Computed values

Formula, Symmetry, System, Theory, Calculated largest E_g near the Fermi energy [eV], Calculated electronic gap between occupied and empty levels [eV]
Ba4SrAu2O8, I4/mmm, "neutral Sr-on-Ba antisite, 30-atom cell", DFT-HSE06, 2.842, 2.842
Cd4 S1 Se1 Te2, "P-4m2, No. 115", "neutral antisite Te on the Se sublattice, 32-atom cell", DFT-PBEsol, 0.461, 0.461